LDA run on B8 magnesium telluride, (10-10) surface, 7.2 Å film finished: electron affinity = 4.75 eV
PBEsol run on GeSiO4 (P21), (001) surface, 21.1 Å film finished: electron affinity = 5.25 eV
LDA run on ordered Ga0.2Al0.8As (I-4), (100) surface, 18.0 Å film finished: electron affinity = 4.53 eV
HSE06@PBE run on Al2TeSe (R3m), sheet, 4 layers (remark: doubtful) finished: electron affinity = 4.06 eV
PBE run on ditantalum pentoxide (Pmmn), (010) surface, 13.1 Å film finished: electron affinity = 4.53 eV; vs experiment: Ta2O5 (phase not stated): electron affinity = 3.3 eV
HSEsol run on ordered Sc0.75Al0.25N (C2/m), (010) surface, 7.7 Å film finished: electron affinity = 2.36 eV
PBE run on orthorhombic tridymite (silicon(IV) oxide) (C2221), (110) surface, 13.2 Å film finished: electron affinity = 4.94 eV; vs experiment: SiO2 (amorphous): electron affinity = 0.9 eV (300 K, approximate)
LDA+SOC run on VGe2Sb (R3m), (11-20) surface, 3.6 Å film finished: electron affinity = 4.69 eV
PBEsol run on Ge2BiSbTe5 (Cm), (010) surface, 9.3 Å film finished: electron affinity = 4.59 eV
PBEsol run on vacancy-ordered double perovskite rubidium hexachlorotitanate(IV), (111) surface, 17.7 Å film finished: electron affinity = 4.52 eV
PBE run on Ga2CS (R3m), (11-20) surface, 7.0 Å film finished: electron affinity = 4.20 eV
PBEsol run on ordered InP0.6As0.4 (R3m), (11-20) surface, 6.3 Å film finished: electron affinity = 4.62 eV